According to GGA-PBEsol, orthorhombic NaMgF₃ (Pnma) (+2.25% biaxial strain in the (001) plane, other dimensions held) has a min. optical phonon freq. at Γ (imag. as negative) of 80.22 cm⁻¹, an orientationally averaged electronic relative permittivity εr,∞ of 1.977 and an isotropically averaged refractive index n(λ → ∞) of 1.406. Experimentally, unstrained NaMgF3 (neighborite, Pnma) has a refractive index of 1.364 (at 589 nm, mean index).